crystal & system & theory & remark & result \\
\hline
BAs:Cd (F-43m, [Cd] = 1.1×10²¹ cm⁻³, 3.12% of the B sublattice) & periodic dopants in the neutral charge state, lattice vectors of the r2SCAN-relaxed undoped host, spin-orbit effects omitted & DFT (r2SCAN) & not checked against measurements & shift of the valence band maximum on doping, referenced to the host atomic cores 0.364 eV; band-unfolding weight of the VBM state 70 %; Cd character at the top of the valence band 8.3 %; dopant-induced CB edge shift (host-core reference) 0.066 eV; Bloch spectral weight of the CB edge 94 %; proportion of the CBM wavefunction residing on Cd 1.9 % \\
H-substituted rutile GeO$_2$ (P42/mnm) ([H] = 1.5×10²¹ cm⁻³, 2.08% of O sites) & periodic dopants in the neutral charge state, lattice vectors of the r2SCAN-relaxed undoped host, spin-orbit effects omitted & TASK on r2SCAN geometries & not checked against measurements; dopant states pin the Fermi level, so the carrier count is an estimate & shift of the valence band maximum on doping, referenced to the host atomic cores -0.067 eV; band-unfolding weight of the VBM state 96 %; H character at the top of the valence band 0.0 %; dopant-induced CB edge shift (host-core reference) 0.187 eV; Bloch spectral weight of the CB edge 95 %; proportion of the CBM wavefunction residing on H 1.3 % \\
InAs (F-43m) with Mn replacing 3.12% of the In atoms (5.6×10²⁰ cm⁻³) & neutral dopant repeated periodically, cell clamped at the dopant-free r2SCAN+rVV10 lattice, SO coupling ignored & TASK on r2SCAN geometries & not checked against measurements & shift of the valence band maximum on doping, referenced to the host atomic cores 0.056 eV; band-unfolding weight of the VBM state 91 %; Mn character at the top of the valence band 5.0 %; VBM exchange splitting ΔE$_{ex}$ (minority − majority) -0.219 eV; dopant-induced CB edge shift (host-core reference) 0.099 eV; Bloch spectral weight of the CB edge 96 % \\
C2/m β-Ga$_2$O$_3$ with 8.33% Y-for-Ga substitution (3.2×10²¹ dopants per cm³) & r2SCAN cell dimensions of the dopant-free crystal, periodic neutral dopants on 6-coordinate sites with O ligands, spin-orbit effects excluded & HSE06 on r2SCAN geometries & not checked against measurements & shift of the valence band maximum on doping, referenced to the host atomic cores -0.046 eV; band-unfolding weight of the VBM state 87 %; Y character at the top of the valence band 0.6 %; dopant-induced CB edge shift (host-core reference) 0.268 eV; Bloch spectral weight of the CB edge 87 %; proportion of the CBM wavefunction residing on Y 1.9 % \\
anatase-phase TiO$_2$ (space group I41/amd) with 3.12% of the O atoms replaced by H (1.8×10²¹ cm⁻³) & periodic dopants in the neutral charge state, lattice vectors of the r2SCAN-relaxed undoped host, spin-orbit effects omitted & TASK on r2SCAN geometries & not checked against measurements & shift of the valence band maximum on doping, referenced to the host atomic cores -0.104 eV; band-unfolding weight of the VBM state 89 %; H character at the top of the valence band 0.1 %; dopant-induced CB edge shift (host-core reference) 0.085 eV; Bloch spectral weight of the CB edge 98 %; proportion of the CBM wavefunction residing on H 0.0 % \\
α-Ga2O3 (R-3c) with In on 3.12% of the Ga sites (1.3×10²¹ cm⁻³) & periodic array of neutral dopants, at the undoped r2SCAN lattice, no spin-orbit coupling & TASK on r2SCAN geometries & not checked against measurements & shift of the valence band maximum on doping, referenced to the host atomic cores -0.002 eV; band-unfolding weight of the VBM state 98 %; In character at the top of the valence band 2.2 %; dopant-induced CB edge shift (host-core reference) 0.003 eV; Bloch spectral weight of the CB edge 100 %; proportion of the CBM wavefunction residing on In 2.3 % \\
Ce-doped MgZnO$_2$ (Pmc2₁), 6.25% Ce_Mg, 1.3×10²¹ cm⁻³ & ordered alloy, periodic dopants in charge state q = 0, undoped lattice parameters from r2SCAN, w/o SOC & HSE06 on r2SCAN geometries & not checked against measurements & shift of the valence band maximum on doping, referenced to the host atomic cores -0.062 eV; band-unfolding weight of the VBM state 93 %; Ce character at the top of the valence band 0.2 %; dopant-induced CB edge shift (host-core reference) -0.169 eV; Bloch spectral weight of the CB edge 95 %; proportion of the CBM wavefunction residing on Ce 2.5 % \\
MgZnO2 (Pmc21) with Si on 6.25% of the Mg sites (1.3×10²¹ cm⁻³) & ordered alloy, periodic array of neutral dopants, at the undoped r2SCAN lattice, no spin-orbit coupling & DFT (r2SCAN) & not checked against measurements & shift of the valence band maximum on doping, referenced to the host atomic cores -0.067 eV; band-unfolding weight of the VBM state 87 %; Si character at the top of the valence band 0.1 %; dopant-induced CB edge shift (host-core reference) -0.196 eV; Bloch spectral weight of the CB edge 96 %; proportion of the CBM wavefunction residing on Si 1.3 % \\
Nb-doped cubic SrTiO$_3$ (Pm-3m) with 3.7% of the Ti sites substituted (6.2×10²⁰ cm⁻³) & periodic dopants in the neutral charge state, lattice vectors of the r2SCAN-relaxed undoped host, spin-orbit effects omitted & LAK on r2SCAN geometries & not checked against measurements; forms that distort the whole host were lower & shift of the valence band maximum on doping, referenced to the host atomic cores -0.044 eV; band-unfolding weight of the VBM state 100 %; Nb character at the top of the valence band 0.0 %; dopant-induced CB edge shift (host-core reference) 0.007 eV; Bloch spectral weight of the CB edge 95 %; proportion of the CBM wavefunction residing on Nb 5.0 % \\
cubic SrTiO$_3$ (Pm-3m) with a 12.5% Sn fraction on the Ti sublattice (2.1×10²¹ cm⁻³) & periodic dopants in the neutral charge state, lattice vectors of the r2SCAN-relaxed undoped host, spin-orbit effects omitted & HSE06 on r2SCAN geometries & not checked against measurements; forms that distort the whole host were lower & shift of the valence band maximum on doping, referenced to the host atomic cores -0.063 eV; band-unfolding weight of the VBM state 100 %; Sn character at the top of the valence band 0.0 %; dopant-induced CB edge shift (host-core reference) 0.079 eV; Bloch spectral weight of the CB edge 61 %; proportion of the CBM wavefunction residing on Sn 0.0 % \\
AlSb (F-43m) with C replacing 3.12% of the Al atoms (5.4×10²⁰ cm⁻³) & neutral dopant repeated periodically, cell clamped at the dopant-free r2SCAN+rVV10 lattice, SO coupling ignored & HSE06 on r2SCAN geometries & not checked against measurements & shift of the valence band maximum on doping, referenced to the host atomic cores 0.011 eV; band-unfolding weight of the VBM state 97 %; C character at the top of the valence band 0.6 %; VBM exchange splitting ΔE$_{ex}$ (minority − majority) 0.013 eV; dopant-induced CB edge shift (host-core reference) -0.005 eV; Bloch spectral weight of the CB edge 78 % \\
W-doped MgZnO$_2$ (Pmc2₁), 6.25% W_Zn, 1.3×10²¹ cm⁻³ & ordered alloy, periodic array of neutral dopants, at the undoped r2SCAN lattice, site symmetry 1, no spin-orbit coupling & LAK on r2SCAN geometries & not checked against measurements; another form is close in energy, and other methods may prefer it & shift of the valence band maximum on doping, referenced to the host atomic cores -0.058 eV; band-unfolding weight of the VBM state 83 %; W character at the top of the valence band 0.1 %; VBM exchange splitting ΔE$_{ex}$ (minority − majority) 0.004 eV \\
AlAs (F-43m) with Sn replacing 3.12% of the Al atoms (6.8×10²⁰ cm⁻³) & periodic dopants in the neutral charge state, lattice vectors of the r2SCAN-relaxed undoped host, spin-orbit effects omitted & DFT (r2SCAN) & not checked against measurements; its carriers are neither clearly free nor bound & shift of the valence band maximum on doping, referenced to the host atomic cores -0.032 eV; band-unfolding weight of the VBM state 99 %; Sn character at the top of the valence band 0.9 %; dopant-induced CB edge shift (host-core reference) -0.046 eV; Bloch spectral weight of the CB edge 99 %; proportion of the CBM wavefunction residing on Sn 5.2 % \\
P6_3mc ZnO with a substitutional Ti_Zn concentration of 5.9×10²⁰ cm⁻³ (1.39% of Zn sites) & periodic dopants in the neutral charge state, lattice vectors of the r2SCAN-relaxed undoped host, spin-orbit effects omitted & DFT (r2SCAN) & not checked against measurements & shift of the valence band maximum on doping, referenced to the host atomic cores -0.012 eV; band-unfolding weight of the VBM state 92 %; Ti character at the top of the valence band 0.1 %; dopant-induced CB edge shift (host-core reference) -0.021 eV; Bloch spectral weight of the CB edge 99 %; proportion of the CBM wavefunction residing on Ti 0.4 % \\
Ta-doped InGaZnO$_4$ (R3m, 4% of Ga sites, 4.9×10²⁰ cm⁻³) & gallium and zinc occupying different crystal layers, neutral dopant superlattice, r2SCAN cell parameters of the undoped host, SOC excluded & TASK on r2SCAN geometries & not checked against measurements & shift of the valence band maximum on doping, referenced to the host atomic cores -0.016 eV; band-unfolding weight of the VBM state 91 %; Ta character at the top of the valence band 0.0 %; dopant-induced CB edge shift (host-core reference) -0.051 eV; Bloch spectral weight of the CB edge 99 %; proportion of the CBM wavefunction residing on Ta 0.5 % \\
B-doped diamond (Fd-3m) with [B] = 5.5×10²¹ cm⁻³ (3.12 at.% on C sites) & periodic dopants in the neutral charge state, lattice vectors of the r2SCAN-relaxed undoped host, spin-orbit effects omitted & HSE06 on r2SCAN geometries & not checked against measurements & shift of the valence band maximum on doping, referenced to the host atomic cores 0.578 eV; band-unfolding weight of the VBM state 94 %; B character at the top of the valence band 6.2 %; dopant-induced CB edge shift (host-core reference) 0.267 eV; Bloch spectral weight of the CB edge 98 %; proportion of the CBM wavefunction residing on B 2.4 % \\